We ran MS-PBEl on the (0001) surface of Co2Se3 (R-3c) (10.3 Å film) and found that its workfunction is 4.5 eV. We ran DFT (LDA) on a W substitutional on Pt (W$_{\mathrm{Pt}}$) in PtN$_2$ (platinum nitride) (Pa$\bar{3}$) (sublattice concentration 1/8) and found that its total spin moment per cell is 2 μ_B and its largest local magnetic moment (spin contribution) is 1.378 μ_B. When trigonal Te (0001) (P3$_1$21) (film 11.9 angstroms in thickness) is calculated with DFT-PBEsol, the ionisation energy is 5.2 eV. In the lab, Te (P3121) shows an ionisation energy of 4.9 eV (photoemission threshold). When an Au substitutional on Si (Au$_{\mathrm{Si}}$) in BaSi$_2$ (barium silicide) (P6/mmm) (4.17% Au substitution) is calculated with DFT-HSE06 (remark: doubtful: the cells may differ in a second way, such as a distortion that only some of them made, so their differences needn't come from the stated change), the N(E) within ~0.4 eV of E$_F$ is 0.392 states/eV per atom. We ran DFT-r2SCAN on a Re-for-Sn substitution in rhombohedral calcium tin oxide (R-3) (1 in every 8 substituted) and found that its total spin moment per cell is 3 μ_B. When a Ge substitutional on As (Ge$_{\mathrm{As}}$) (next to 4 In) in In$_3$Ga$_2$As$_2$Sb$_3$ (R3m) (sublattice concentration 1/8) is calculated with DFT-r2SCAN, the theoretical electronic gap between occupied and empty levels is 0.000 eV. When the (010) surface of MgSe2 (C2/m) (8.9 Å film) is calculated with DFT-r2SCAN, the ionisation energy is 5.4 eV. When a Ga substitutional on Ge (Ga$_{\mathrm{Ge}}$) in HfCoGe (hafnium cobalt germanide) (P4/nmm) (sublattice concentration 1/8) is calculated with DFT-r2SCAN, the N(E) within ~0.4 eV of E$_F$ is 0.616 states/eV per atom. When O substituting for S (site 2 of 4) in Hf4S4SeTe3 (P3m1) (1 in 12) is calculated with r²SCAN+D3(BJ), the N(E) within ~0.4 eV of E$_F$ is 0.217 states/eV per atom. We ran DFT-HSE06 on Sc substituting for Ca in Ca3AuSn3Ge2 (P31m) (1 in 9) and found that its N(E) within ~0.4 eV of E$_F$ is 0.334 states/eV per atom. When a neutral Au-site vacancy (V$_{\mathrm{Au}}$) in La$_2$Rh$_2$Au intermetallic (Cmmm) (25-atom supercell) is calculated with AM05, the N(E) within ~0.4 eV of E$_F$ is 0.622 states/eV per atom. When a (11$\bar{2}$0) slab of CoAuSn$_6$ intermetallic (R$\bar{3}$) (film 12.6 angstroms in thickness) is calculated with HSEsol, the N(E) within ~0.2 eV of E$_F$ is 0.399 states/eV per atom. We ran MVS on a (001) slab of YNi$_4$P$_2$ (yttrium nickel phosphide) (P4$_2$/mnm) (film 5.3 angstroms in thickness) and found that its N(E) within ~0.2 eV of E$_F$ is 0.904 states/eV per atom. When a neutral Mo-on-Ta antisite defect (Mo$_{\mathrm{Ta}}$) (next to 2 Mo, 2 Ta and 4 W) in Ta$_3$W$_3$Mo$_2$ intermetallic (Amm2) (32-atom supercell) is calculated with DFT-HSE06, the N(E) within ~0.4 eV of E$_F$ is 0.460 states/eV per atom. When a neutral Ta-on-Te antisite (TaTe) (next to 3 Ta) in trigonal HfTaS2Te2 (#156) (24-atom cell, chemical potentials of the pure elements) is calculated with rev-vdW-DF2, the formation energy E$_f$ is 2.9 eV. We ran DFT (LDA) on Ge substituting for Al in CdAl2Te4 (P-42m) (1 in 8) (remark: doubtful) and found that its theoretical maximum gap around the Fermi energy is 0.723 eV. We ran DFT-HSE06 on a neutral O-site vacancy (V$_{\mathrm{O}}$) (next to 1 B and 1 P) in SrBPO$_5$ (P3$_1$21) (24-atom supercell) and found that its average nearest-neighbor outward relaxation at the defect site is -0.305 Å and its largest host-atom relaxation distance is 0.988 Å. When a (100) slab of SnTe$_5$ (tin telluride) (P2/m) (film 16.4 angstroms in thickness) is calculated with DFT (LDA), the workfunction is 5.3 eV. When AgVF$_6$ (silver vanadium fluoride) (R$\bar{3}$) is calculated with DFT-r2SCAN, the unit-cell edge length a is 5.140 Å and the cell parameter along the c axis is 14.57 Å. We ran DFT-HSE06 on a (10$\bar{1}$0) slab of BaTiBi$_3$ intermetallic (P6$_3$/mmc) (film 19.5 angstroms in thickness) and found that its theoretical energy gap is 0.0 eV. When W substituting for In in TiAl3-type Pd3In (I4/mmm) (1 in 8) is calculated with DFT-r2SCAN, the substitution energy is 2.1 eV. We ran OFR2 on a neutral N vacancy (next to 4 Mo and 2 Nb) in NbMoN2 (Pmma) (32-atom cell) and found that its N(E) within ~0.4 eV of E$_F$ is 0.423 states/eV per atom. We ran DFT-r2SCAN on Pb substituting for In in Ti5In3 (P63/mcm) (1 in 12) and found that its substitution energy is -0.1 eV. We ran PET-OMAD-S (machine-learned potential) on a neutral As-site vacancy (V$_{\mathrm{As}}$) (5-fold site) in Ca$_2$Cu$_4$GeAs$_3$ (P$\bar{4}$m2) (30-atom supercell, referenced to the pure elements) and found that its formation energy E$_f$ is 2.6 eV.